the magnesium zinc oxide Mg2ZnO3 (C2/c, #15) was studied in HSEsol, where its calculated direct band gap equals 4.791 eV.